Simulation summary

Ag5OF4 (space group I4/m, tetragonal) | DFT-r2SCAN | Curie temperature 66 K | spin wave stiffness 75 meV Å² | exchange stiffness 0.21 pJ/m
EuPd3S4 (europium palladium sulfide) (space group Pm-3n, cubic) | r2SCAN+U | Curie temperature 31 K | mean field temperature 40 K | Curie Weiss temperature 40 K | magnon bandwidth 5.2 meV | spin wave stiffness 17 meV Å² | exchange stiffness 0.31 pJ/m
Y3ScCSb2 (space group Immm, orthorhombic) | DFT-r2SCAN | Curie temperature 153 K | mean field temperature 200 K | Curie Weiss temperature 200 K | magnon bandwidth 316 meV
TiWCr intermetallic (space group I4mm, tetragonal) | DFT-r2SCAN | Curie temperature 45 K | mean field temperature 55 K | Curie Weiss temperature 55 K | magnon bandwidth 239 meV
AgMnTeO6 (space group P-31c, trigonal) | DFT-r2SCAN | Curie temperature 160 K | mean field temperature 177 K | Curie Weiss temperature 177 K | magnon bandwidth 55 meV
Cr2TaO6 (chromium tantalum oxide) (space group P-31m, trigonal) | DFT-r2SCAN | Curie temperature 180 K | mean field temperature 223 K | Curie Weiss temperature 223 K | magnon bandwidth 71 meV | spin wave stiffness 128 meV Å² | exchange stiffness 2.8 pJ/m
CaEu2(BO3)2 (space group C2/m, monoclinic) | r2SCAN+U | Curie temperature 8.9 K | mean field temperature 21 K | Curie Weiss temperature 21 K | magnon bandwidth 2.7 meV | spin wave stiffness 2.1 meV Å² | exchange stiffness 0.09 pJ/m
Ba3YIr2O9 (space group P63/mmc) | DFT-r2SCAN | Curie temperature 17 K | magnon bandwidth 78 meV
EuTiSiO5 (space group C2/c) | r2SCAN+U | Curie temperature 3.2 K | mean field temperature 3.7 K | Curie Weiss temperature 3.7 K | magnon bandwidth 0.41 meV | spin wave stiffness 1.7 meV Å² | exchange stiffness 0.05 pJ/m
Ba4ZnNb3O12 (barium zinc niobium oxide) (space group Im-3m, cubic) | DFT-r2SCAN | Curie temperature 77 K | mean field temperature 143 K | Curie Weiss temperature 143 K | magnon bandwidth 441 meV
SrMnCoP2 (space group I-4m2) | DFT-r2SCAN | Curie temperature 622 K | mean field temperature 1190 K | Curie Weiss temperature -1520 K | magnon bandwidth 576 meV | spin wave stiffness 602 meV Å² | exchange stiffness 5.3 pJ/m
Y2PtSi2 (yttrium platinum silicide) (space group C2/m, monoclinic) | DFT-r2SCAN | Curie temperature 130 K